Computed values

With Tersoff (force field), we obtain for zinc-blende Si<sub>0.5</sub>Ge<sub>0.5</sub> ((110) in-plane biaxial strain of -0.8%) a cell volume per atom of 21.0 Å^3/atom.